Compound & Symmetry & Case & Functional & Result & expt. \\
\hline
Na2W2O7 & Cmce & - & DFT-HSE06 & theoretical bandgap energy 5.44 eV & - \\
SBr4 & Pmmn & - & r2SCAN+rVV10 & volume 30.9 Å³/atom & - \\
Tl2I3Br & I4mm & - & G0W0@r2SCAN (with r2SCAN's spin-orbit coupling added) & theoretical direct bandgap E$_{g}$,dir (G0W0 with SOC) 2.89 eV; theoretical difference between the direct and fundamental band gaps (G0W0+SOC) 0.26 eV & - \\
platinum zinc germanide (Pt$_{4}$Zn$_{3}$Ge$_{5}$) & P$\bar{4}$m2 & - & DFT-r2SCAN & volume 17.6 Å³/atom & - \\
CoPS & Pca2$_{1}$ & - & DFT-HSE06 & theoretical bandgap energy 2.12 eV & CoPS (pyrite-type derivative, tetragonal): band gap = 0.4 eV (298 K) \\
indium tantalum fluoride (In$_{3}$TaF$_{6}$) & P$\bar{1}$ & - & DFT-r2SCAN & volume 19.3 Å³/atom & - \\
ytterbium nickel hydride (YbNiH$_{3}$) & Pm$\bar{3}$m & wavelength: 633, thickness: 10 & DFT-r2SCAN & reflectivity difference ΔR between polarisations at λ = 633 nm 0 points & - \\
PbSeO$_{3}$ & P2$_{1}$/m & - & r2SCAN+rVV10 & min. optical phonon freq. 55 cm⁻¹; top of the phonon spectrum at Γ with the LO–TO correction applied 810 cm⁻¹; total width of the hyperbolic bands 405 cm⁻¹; wavenumber of the lowest infrared-active vibration 64 cm⁻¹ & - \\
strontium lead selenide (Sr$_{2}$PbSe$_{3}$) & P4/mmm & - & r2SCAN+rVV10 & averaged effective mass of the heavier carrier type (electron or hole) 0.21 m_0 & - \\
DyPaN2 & R-3m & - & DFT-r2SCAN & volume 14.8 Å³/atom & - \\
LuInO3 & R-3 & - & r2SCAN+rVV10 & volume 13.1 Å³/atom & - \\
WSeS & P$\bar{3}$m1 & - & r2SCAN+rVV10 & lightest principal electron mass 0.55 m_0; effective electron mass m$_{n}$* in the direction of largest mass 0.57 m_0; DOS effective mass of electrons m$_{de}$ 1.81 m_0; interband spacing to the next-higher band at the electron band edge 0.83 eV; smallest splitting between the lowest and next conduction bands near the conduction band minimum 0.59 eV; energy separation between the CBM and the opposite-spin conduction band edge 0.00 eV & - \\
magnesium oxide (MgO$_{2}$) & P6$_{3}$/mmc & - & DFT-HSE06 & static dielectric constant 6.0 & - \\
TaLaTeO$_{6}$ & P321 & - & DFT-r2SCAN & mass per unit volume 7.06 g cm⁻³; cohesion energy 6.09 eV per atom & - \\
bismuth tantalum oxide (BiTaO$_{4}$) & C2/c & - & DFT-r2SCAN & effective mass of electrons 1.45 m_0 & - \\
HgTh2N2S2 & P42/nmc & - & DFT-HSE06 & theoretical bandgap energy 1.98 eV & - \\
thorium hafnium oxide (ThHfO$_{4}$) & C2/c & - & DFT-HSE06 & theoretical smallest valence-to-conduction band separation at the same k-point 6.53 eV & - \\
Ti2AlSi3 & Amm2 & - & DFT-PBEsol & electron-phonon resistivity at 300 K 20.9 μΩ cm & - \\
HfSiTe$_{4}$ & Cmc2$_{1}$ & - & DFT-r2SCAN & effective mass of electrons 0.42 m_0 & - \\
La3AcO4F4 & R3m & - & DFT-HSE06 & theoretical smallest valence-to-conduction band separation at the same k-point 5.72 eV & - \\
YAu2Zn & Fm-3m & - & r2SCAN, from the optical spectrum & Drude plasma energy ħω_p 6.77 eV & - \\
sodium copper silver antimonide (Na$_{4}$CuAgSb$_{2}$) & Amm2 & - & r2SCAN+rVV10 & formation enthalpy -0.39 eV per atom & - \\
Sr2H2IBr & P4mm & - & r2SCAN+rVV10 & mass per unit volume 4.50 g cm⁻³; ΔE vs. competing phases 6 meV per atom; cohesion energy 3.42 eV per atom & - \\
Nb2O5 & P2/m & - & r2SCAN with independent particles and HSE06's gap & ion-clamped dielectric constant within the independent-particle approximation (IPA) 5.56; Abbe number V$_{d}$ 18.8; variation of the optical absorption onset with polarisation 0.06 eV; photovoltaic efficiency limit for an absorber thickness of 500 nm 0.0 %; absorption coefficient at 589 nm 0.00 per μm & - \\